Computed values

HSE gives ZnAg2Ba2O2Se2 (space group I4/mmm, No. 139) a theoretical minimum direct band gap of 1.43 eV and a theoretical fundamental gap including spin–orbit effects of 1.34 eV.
r²SCAN gives NiCo3Sc2 (space group P63/mmc, No. 194) a Js of 0.49 T and a spin polarisation at the Fermi level of -37 %.